DFT results

Co₂Si₃(0001) surface (P3̄m1), 4.6 Å film by DFT (LDA) (remark: doubtful: a missing or small moment may come from starting with too little spin, or none) -> density of states within about 0.2 eV of the Fermi level 0.695 states/eV per atom
Sc₃GaO₆ (Cmc2₁), neutral V_O (site 3 of 4), 40-atom cell, from the pure elements by DFT-HSE06 -> formation energy 6.43 eV
Ag₂AlBSe₄(100) surface (I4̄), 5.8 Å film by HSE03 -> computed band gap 2.04 eV
Li₂Ba₂ZrS₅(010) surface (C2/m), 4.0 Å film by DFT-HSE06 -> surface energy 0.46 J/m2
Ca₃Mg₂AgTl₆Al₃ (F222) by DFT-r2SCAN (remark: doubtful: the cell and its end members may not have kept one structure) -> energy of mixing from CaMgTl2Al and CaAgTl2Al in the I-4m2 structure -1.613 meV/atom
ZrGaSe (P4/nmm), I_Se, 1 in 8 by PET-OMat-S (machine-learned potential) -> substitution energy 1.53 eV
CaPd₆As₄ (P6̄m2), Zn_As (9-fold site), 1 in 12 by vdW-DF3-opt2 -> density of states within about 0.4 eV of the Fermi level 0.499 states/eV per atom
HfS₂Cl₂ (C2/m) by HSE06+D3 -> mean spacing of the layers 6.340 Å
Ca₂Pd₉Sb₄ (P3̄m1), neutral V_Ca, 45-atom cell, from the pure elements by optB88-vdW (remark: doubtful: it includes the strain energy of another functional's geometry) -> formation energy 2.12 eV
scheelite YNbO₄(101) surface, 9.3 Å film by DFT-r2SCAN -> electron affinity 1.66 eV
MgPbSSe (P-6m2) by SCAN (remark: doubtful: it includes the strain energy of another functional's geometry) -> formation energy -0.99 eV/atom
NaO₂Br (P2₁/c), Cl_Br, 25% Cl by DFT (LDA) -> computed widest gap near the Fermi level 1.966 eV, computed gap between filled and empty levels 1.966 eV
Mg₂Cd₃Se₂Te₃(100) surface (Imm2), 8.9 Å film by DFT (LDA) (remark: doubtful: the cells may differ in a second way, such as a distortion that only some of them made, so their differences needn't come from the stated change) -> ionization potential 5.63 eV
NiCuSn6 (R-3), (11-20) surface, 9.3 Å film by DFT (LDA) -> work function 4.38 eV
Ni2Al5, (001) film, about 10 Å thick, with Ti for the outermost Al by HISS -> computed band gap 0.00 eV
CrFe2Al (P4/mmm) by WC -> computed band gap 0.00 eV